## Y2CoNiAl4 in Amm2, #38
DFT (r2SCAN) results
interband ε2 averaged over 800–2500 nm: 27

## barium hexafluoroiridate(IV) (BaIrF6) in R-3, #148
r²SCAN shifted to the HSE06 gap results
theoretical absorption onset relative to the band gap: 0.09 eV
direct absorption edge (α = 10 μm⁻¹): 5.32 eV
absorption coefficient at 589 nm from direct transitions: 0.00 per μm
ideal solar cell efficiency for a 0.5 μm thick absorber with direct absorption only: 4.7 %